Simulation summary

crystal & space group & system & functional & remark & result \\
\hline
3R-moly disulfide & R3m & nickel interstitial & HSE06 & - & closest nickel–sulfur distance, charge state +1 2.12 Å \\
Ni adsorbed on free-standing single-layer GaS & - & - & HSE06 & such sites, shapes and spins missed their lab check & nearest-neighbor distance of the Ni atom (to S) in the -1 charge state 2.10 Å; h_Ni above the outer atomic plane (q = -1) 0.23 Å; Bader charge of Ni for the defect in charge state -1 0.11 e; net spin magnetic moment (q = -2) 0.0 μB; nearest-neighbor distance of the Ni atom (to S) in the -2 charge state 2.12 Å; h_Ni above the outer atomic plane (q = -2) 0.24 Å \\